Q: What does r2SCAN+U give for monoclinic Li₅Co₃O₈ in P2/m?
A: The maximum magnetic moment on an individual atom is 0.93 μ_B, the saturation magnetization is 0.00 T and the min(E_non-FM) − E_FM is -2 meV per magnetic atom.

Task: estimate the r²SCAN result for monoclinic LaGdMgHfO₆ in P2₁.
Answer: atomic volume 12.8 Å3/atom

Task: estimate the r2SCAN+U result for monoclinic Cd₂Mn₃O₈ in C2/m (element: H).
Answer: mean binding energy of hydrogen in the interstices 0.91 eV/atom, volumetric swelling on hydrogen uptake 7.1 % and number of H atoms inserted per formula unit 2

Task: estimate the r²SCAN result for monoclinic KLiCoO₂ in P2₁/c.
Answer: theoretical density 3.44 g/cm³, decomposition energy ΔE_d (compound minus competing phases) 75 meV atom⁻¹ and energy of cohesion 4.05 eV/atom

Task: estimate the r2SCAN+U result for monoclinic Li₂VO₂F in C2/m.
Answer: maximum magnetic moment on an individual atom 1.47 μ_B, saturation magnetization 0.00 T and min(E_non-FM) − E_FM -57 meV per magnetic atom

Q: What does r2SCAN+rVV10 give for orthorhombic Rb₄BaS₃ in Imm2?
A: The formation energy per atom is -1.43 eV/atom.

Task: estimate the PBE result for tetragonal KAgSe in P4/nmm.
Answer: formation energy per atom -0.67 eV/atom

Task: estimate the r2SCAN+rVV10 result for orthorhombic RbLaCdTe₃ in Cmcm.
Answer: magnetic moment 0.00 μB/atom

Task: estimate the r2SCAN+U result for tetragonal Y₂VO₄(PO₄) in I4̄m2.
Answer: theoretical density 4.23 g/cm³ and decomposition energy ΔE_d (compound minus competing phases) 6 meV atom⁻¹

Q: What does HSE06 give for rhombohedral AgYMgTe₃ in R3m?
A: The calculated bandgap energy is 1.94 eV.

Task: estimate the PBE result for B₂O₃-I in P3₁21.
Answer: magnetic moment 0.00 μB/atom

Q: What does PBE give for rhombohedral Sr₂AlTaO₆ in R3̄?
A: The shear elastic modulus is 98.5 GPa and the elastic modulus is 247 GPa.

Q: What does HSE06 give for monoclinic CsAuClF in C2/m?
A: The magnetic moment is 0.00 μB/atom.

Q: What does r²SCAN give for TlOCl in Pmmn?
A: The magnetic moment is 0.00 μB/atom.

Task: estimate the PBE result for monoclinic ordered Cs₀.₂Li₀.₈Cl in P2/m.
Answer: atomic volume 21.7 Å3/atom

Q: What does r²SCAN give for hexagonal Li₃Tc₃Ir₄Ag₂ in P6̄m2?
A: The shear elastic modulus is 62 GPa and the elastic modulus is 163 GPa.